Computed values

compound; symmetry; system; functional; result
Sn2AsTe; R-3m, rhombohedral; iodine at the tellurium position, site fraction 1/7; rMS-RPBEl; density of states within about 0.4 eV of the Fermi level 0.454 states/eV per atom
Sc2PdCu; Fm-3m, cubic; neutral vacant scandium site, 32 atoms per supercell; rev-vdW-DF2; density of states within about 0.4 eV of the Fermi level 0.743 states/eV per atom
La3Ir2; R-3; -; rev-vdW-DF2; density of states within about 0.4 eV of the Fermi level 0.771 states/eV per atom
LaAu10Ag2; P-1; Pb substituting for Ag, 1 in 4; WC; density of states within about 0.4 eV of the Fermi level 0.344 states/eV per atom
In3Ga2PSb4; Imm2, orthorhombic; tin at the antimony position (site 1 of 4), site fraction 1/12; vdW-DF2; density of states within about 0.4 eV of the Fermi level 0.198 states/eV per atom
CoCu; P3m1; Fe substituting for Co (site 5 of 7), 4.76% Fe; GGA-PBEsol; "density of states within about 0.4 eV of the Fermi level 0.810 states/eV per atom; spin polarisation near the Fermi level -51.41 %; net spin moment of the cell 33.74 μB; largest spin moment on one atom 2.504 μB"
TaNb2MoC2; P3m1, trigonal; manganese at the tantalum position, site fraction 1/4; r²SCAN; "density of states within about 0.4 eV of the Fermi level 0.388 states/eV per atom; spin polarisation near the Fermi level 8.36 %; net spin moment of the cell 2.493 μB; largest spin moment on one atom 3.083 μB"
MoCuAl4; P4/mmm, tetragonal; iron at the copper position, site fraction 1/4; HSE; "density of states within about 0.4 eV of the Fermi level 0.411 states/eV per atom; spin polarisation near the Fermi level -6.71 %; net spin moment of the cell 4.219 μB; largest spin moment on one atom 2.370 μB"
Y5Co2Pt; Fmmm, orthorhombic; zinc at the cobalt position, site fraction 1/8; GGA-PBEsol; density of states within about 0.4 eV of the Fermi level 1.016 states/eV per atom
Nb2CSb; R-3m, rhombohedral; neutral vacant niobium site, 28 atoms per supercell; MGGAC; density of states within about 0.4 eV of the Fermi level 0.518 states/eV per atom
Ta13Mo3; Amm2; neutral Mo vacancy (next to 1 Mo and 7 Ta), 32-atom cell; r²SCAN; density of states within about 0.4 eV of the Fermi level 1.091 states/eV per atom
Ba2Au3Si; Pmm2, orthorhombic; neutral vacant gold site (next to 2 Si), 24 atoms per supercell; GGA-PBEsol; density of states within about 0.4 eV of the Fermi level 0.586 states/eV per atom
Na2AgPbCl6; R3, rhombohedral; neutral antisite silver on the sodium sublattice (site 2 of 2), 30 atoms per supercell; BEEF-vdW; density of states within about 0.4 eV of the Fermi level 0.374 states/eV per atom
1T-NbTe2; P-3m1; Sn substituting for Te, 25% Sn; r2SCAN+D3(BJ); density of states within about 0.4 eV of the Fermi level 0.560 states/eV per atom
Yb4Os7Ge6; Im-3m; -; GGA-PBEsol; density of states within about 0.4 eV of the Fermi level 1.916 states/eV per atom
Sc4SnN2S; P-6m2, hexagonal; neutral antisite nitrogen on the sulfur sublattice, 32 atoms per supercell; r²SCAN; density of states within about 0.4 eV of the Fermi level 0.333 states/eV per atom